[PBEsol + Kubo-Greenwood] Al3Sc (Pm-3m), randomly placed W atoms on Al sites, 12.0 per 100 lattice sites, or 16% of the Al sites, atoms at rest, averaged over directions: residual (zero-temperature) resistivity = 163 uOhm cm, ρ_res/c (c = defect concentration) = 14 μΩ cm per % of sites
[PBEsol + Kubo-Greenwood] molybdenum (Im-3m), randomly placed Ni atoms on Mo sites, defect-to-lattice-site ratio 3.0:100, frozen ions, orientationally averaged: residual (zero-temperature) resistivity = 19.5 uOhm cm, ρ_res/c (c = defect concentration) = 6.5 μΩ cm per % of sites
[PBEsol + Kubo-Greenwood] Ta (Im-3m), randomly placed Re atoms on Ta sites, 12.0 per 100 lattice sites, atoms at rest, averaged over directions: residual (zero-temperature) resistivity = 10.7 uOhm cm, ρ_res/c (c = defect concentration) = 0.89 μΩ cm per % of sites
[r²SCAN + Kubo-Greenwood on PBEsol geometries] platinum dialuminide (Fm-3m), randomly placed Pt vacancies, 5.8 defects per 100 lattice sites, i.e. 17% of the Pt sublattice, static lattice, directionally averaged (remark: spin-orbit coupling, which is left out, would probably raise it): residual (zero-temperature) resistivity = 27.6 uOhm cm, ρ_res/c (c = defect concentration) = 4.8 μΩ cm per % of sites
[r²SCAN + Kubo-Greenwood on PBEsol geometries] copper dialuminide (I4/mcm), randomly placed Ti atoms on Al sites, 2.9 defects per 100 lattice sites, i.e. 4% of the Al sublattice, static lattice, directionally averaged: residual (zero-temperature) resistivity = 31.4 uOhm cm, ρ_res/c (c = defect concentration) = 11 μΩ cm per % of sites
[PBEsol + Kubo-Greenwood] amorphous Ru60Al15O25, melt-quenched, atoms at rest (remark: the same calculation in r2SCAN missed its lab check on glasses; its elements have begun to separate, so it may depend on the cell's size; a learned potential made the glass): ρ(T → 0) = 189 uOhm cm
[PBEsol + Kubo-Greenwood] NiAl (Pm-3m), randomly placed Ga atoms on Al sites, 6.1 per 100 lattice sites, or 12% of the Al sites, atoms at rest, averaged over directions (remark: the extrapolation to zero broadening is over 20% unsure; unreliable and perhaps mostly an artifact, as the method gives even the perfect crystal a sizable resistivity): residual (zero-temperature) resistivity = 0.83 uOhm cm, ρ_res/c (c = defect concentration) = 0.14 μΩ cm per % of sites
[r²SCAN + Kubo-Greenwood on PBEsol geometries] tungsten (Im-3m), randomly placed Zr atoms on W sites, defect-to-lattice-site ratio 12.0:100, frozen ions, orientationally averaged (remark: spin-orbit coupling, which is left out, would probably raise it): residual (zero-temperature) resistivity = 18.7 uOhm cm, ρ_res/c (c = defect concentration) = 1.6 μΩ cm per % of sites